DFT results

At the DD-r2SCAN level, a substitutional Os impurity at the Al site in alpha-aluminium oxide (spin state with total moment 2 μB for defect charge +3 and 3 μB for defect charge +2) (remark: such values missed their lab check) shows a lattice relaxation energy in charge state +3, starting from the relaxed structure of charge state +2 of 1.09 eV, an electron–phonon coupling strength (Huang–Rhys factor) in charge state +3, from the geometry of charge state +2 of 14, an effective phonon frequency ħΩ for charge state +3 in the +3/+2 configuration coordinate diagram of 69 meV, a lattice relaxation energy in charge state +2, starting from the relaxed structure of charge state +3 of 1.22 eV, an electron–phonon coupling strength (Huang–Rhys factor) in charge state +2, from the geometry of charge state +3 of 15 and an effective phonon frequency ħΩ for charge state +2 in the +3/+2 configuration coordinate diagram of 71 meV.
According to DD-r2SCAN, a substitutional F impurity at the C site in 4H-carborundum (quasi-cubic (k) C site, total magnetic moment 1 μB for q = 0 and 0 μB for q = -1, metastable configuration for q = -1) (remark: such values missed their lab check) has a lattice relaxation energy in charge state 0, starting from the relaxed structure of charge state -1 of 0.56 eV, an electron–phonon coupling strength (Huang–Rhys factor) in charge state 0, from the geometry of charge state -1 of 11, an effective phonon frequency ħΩ for charge state 0 in the 0/-1 configuration coordinate diagram of 47 meV, a lattice relaxation energy in charge state -1, starting from the relaxed structure of charge state 0 of 0.39 eV, an electron–phonon coupling strength (Huang–Rhys factor) in charge state -1, from the geometry of charge state 0 of 6.8 and an effective phonon frequency ħΩ for charge state -1 in the 0/-1 configuration coordinate diagram of 50 meV.
At the HISS level, the complex formed by an interstitial H atom and an interstitial O atom in Si (elemental silicon) (spin state with total moment 0 μB for defect charge +1 and 1 μB for defect charge 0) (remark: one charge is never the lowest (negative U); such values missed their lab check) shows a lattice relaxation energy in charge state +1, starting from the relaxed structure of charge state 0 of 0.15 eV, an electron–phonon coupling strength (Huang–Rhys factor) in charge state +1, from the geometry of charge state 0 of 4.3, an effective phonon frequency ħΩ for charge state +1 in the +1/0 configuration coordinate diagram of 35 meV, a lattice relaxation energy in charge state 0, starting from the relaxed structure of charge state +1 of 0.07 eV, an electron–phonon coupling strength (Huang–Rhys factor) in charge state 0, from the geometry of charge state +1 of 3.8 and an effective phonon frequency ħΩ for charge state 0 in the +1/0 configuration coordinate diagram of 19 meV.
According to HISS, a substitutional P impurity at the N site in beta-trisilicon tetranitride (on N bonded to 3 Si at 1.74 Å on average, magnetization 1 μB per cell at charge -1 and 0 μB per cell at charge -2, not the lowest-energy form at charge -1) (remark: one charge is never the lowest (negative U); such values missed their lab check) has a lattice relaxation energy in charge state -1, starting from the relaxed structure of charge state -2 of 1.03 eV, an electron–phonon coupling strength (Huang–Rhys factor) in charge state -1, from the geometry of charge state -2 of 24, an effective phonon frequency ħΩ for charge state -1 in the -1/-2 configuration coordinate diagram of 36 meV, a lattice relaxation energy in charge state -2, starting from the relaxed structure of charge state -1 of 1.16 eV, an electron–phonon coupling strength (Huang–Rhys factor) in charge state -2, from the geometry of charge state -1 of 24 and an effective phonon frequency ħΩ for charge state -2 in the -1/-2 configuration coordinate diagram of 42 meV.